[DFT (r2SCAN)] orthorhombic SnGeSi2O8 (space group #44), +1.5% uniaxial strain along [010]: a-axis length = 6.154 Å, unit cell dimension b = 6.402 Å, c-axis lattice parameter = 5.718 Å, volumetric mass density = 5.535 g cm⁻³, mean nearest-neighbor separation = 1.801 Å, min. Ge–1NN distance = 1.880 Å
[MACE-MPA-0 (machine-learned potential)] BaCaSn2O6 (space group Pm) (remark: without LO-TO splitting): highest Γ-point phonon frequency = 713 cm-1
[DFT-LDA] cubic InB3N4 (space group #215): mean atomic volume = 7.8 Å^3/atom
[hybrid DFT (HSE06)] TiV2NbO8 (space group Cmmm): total magnetic moment per atom = 0.25 μB per atom